DFT results

Compound  Space group  Functional  Wavelength of the reflectance dip [nm]  Reflectance at the local minimum of the reflection spectrum [%]
rhombohedral YRh3Si7  R-3c, #167  r2SCAN  630  47
tetragonal Ti4Fe3Pt  P4/mmm, #123  r2SCAN  450  45
cubic SrYPt4  F-43m, #216  r2SCAN  490  51
tetragonal LaNiO3  I4/mcm, #140  r2SCAN+U  500  12
tetragonal LaPt2CuZn  I-4m2, #119  r2SCAN  560  45
tetragonal AgAuZn2  P4/mmm, #123  r2SCAN  550  70
monoclinic ScZrS3  P2_1/m, #11  r2SCAN  710  14
tetragonal NiSiAsO  P4/nmm, #129  r2SCAN  420  43